Computed values

- Cu3O2(AsO4) (space group Cmc21): r²SCAN and HSE06 largest ω_LO among the polar modes 904 cm-1
- In2Ta3Cl9 (space group C2/m): r²SCAN and r²SCAN+rVV10 largest ω_LO among the polar modes 330 cm-1
- Mg2In2Se5 (space group P-3m1): r²SCAN and r²SCAN+rVV10 largest ω_LO among the polar modes 292 cm-1
- olivine manganese(II) orthogermanate: r²SCAN+U and HSE06 largest ω_LO among the polar modes 818 cm-1
- MgCd2S3 (space group Cmc21): DFT-r2SCAN largest ω_LO among the polar modes 378 cm-1
- caesium hexafluoroplatinate(IV) (Cs2PtF6) (space group P-3m1, trigonal): DFT-r2SCAN largest ω_LO among the polar modes 593 cm-1
- KNiO9P3 (space group R3, rhombohedral): r²SCAN+U and HSE06 largest ω_LO among the polar modes 1322 cm-1
- NaBa3TaO6 (space group R-3c): DFT-r2SCAN largest ω_LO among the polar modes 602 cm-1
- BaGeO8V2 (space group C2/m, monoclinic): DFT-r2SCAN largest ω_LO among the polar modes 1013 cm-1
- 3R-CCl2Lu2: r²SCAN and r²SCAN+rVV10 largest ω_LO among the polar modes 590 cm-1
- NiO6Pt2Zn (space group Cmmm, orthorhombic): r²SCAN+U largest ω_LO among the polar modes 755 cm-1
- Co2CuF9 (space group C2, monoclinic): r²SCAN+U and HSE06 largest ω_LO among the polar modes 706 cm-1